When the nonpolar Pbcn phase of ZrO₂ with 3.12% cation-site Sc and 1.56% anion-site Cl substitution (relaxed lattice parameters and positions (zero stress), one Zr₃₁ScO₆₃Cl SQS, no configurational averaging) is calculated with r²SCAN+rVV10, the volume/cation is 37.02 Å^3. When the lithium–scandium complex (Li_Ga–Sc_Ga) in wurtzite GaN (charge -2, atom: Li with 4 N at 2.01 to 2.05 Å, part of the defect) is calculated with r2SCAN, the QTAIM atomic charge of Li in the ground state is 0.83 e. When Al(CH3)2Cl adsorbed on Al-terminated Al3Ta(110) precovered with 7.2 Br per nm² (1.4 nm² cell) is calculated with rev-vdW-DF2 (remark: this method missed its lab check on clean surfaces; the surface itself rearranges; the layer rearranges into a lower form than its reference; may include a further rebuilding of the surface; it binds differently on the clean surface), the shift in adsorption energy vs. the clean surface (positive if weaker) is 0.95 eV. When a free-standing (-111) slab of monoclinic (P21/c) ZrO₂ with 6 cation layers (bare, doped with 1 Y for Zr and 1 interstitial H per 44 Å² cell, dopants in the middle layers) is calculated with r²SCAN+rVV10 (remark: not checked against measurements; the k-mesh can miss a band edge), the ionization energy of the surface with the higher vacuum level is 6.84 eV, the ionisation energy on the lower-vacuum-level side is 6.70 eV, the electron affinity (E_vac − EC), higher-E_vac face is 2.94 eV, the electron affinity of the surface with the lower vacuum level is 2.80 eV and the calculated VBM–CBM gap (counting any surface states) is 3.90 eV.